{"formula": "Ta₂N", "sg": "P-3m1", "case": "silicon atoms randomly occupying tantalum lattice sites, 9% of Ta sites, equivalent to 6.1 per 100 total lattice sites", "xc": "r2SCAN on PBEsol geometries", "remark": "many defects may have changed form on relaxing; a cell changed shape, which a film might not allow", "density of states at the Fermi level [states/(eV atom)]": 0.39}
{"formula": "CoSi", "sg": "P2₁3", "case": "phosphorus atoms randomly occupying silicon lattice sites, 6% of Si sites, equivalent to 3.1 per 100 total lattice sites", "xc": "r2SCAN on PBEsol geometries", "density of states at the Fermi level [states/(eV atom)]": 0.16}